{"compound": "Al2Zn", "space_group": "Pnma", "method": "r²SCAN", "zz component of the Zn electric-field-gradient tensor in its principal axis system [×10²¹ V/m²]": -0.66, "EFG asymmetry parameter η at the Zn site": 0.24, "magnitude of the Zn quadrupole coupling constant [MHz]": 1.93, "max. NQR freq. (Zn) [MHz]": 0.574}